DFT results

optPBE-vdW predicts that Ti8MoSi3C3 (space group Cmcm, #63) (large pair separation) (remark: doubtful: it includes the strain energy of another functional's geometry) has an interaction energy of the pair (negative for attraction) of 0.180 eV.

HSE06 predicts that the neutral lithium vacancy in Cs3Li2Br5 (space group Imm2, #44) (calculated in a cell of 30 atoms) has a mean outward shift of the defect site's first shell of neighbours of 0.292 Å and a largest shift of a host atom of 0.942 Å.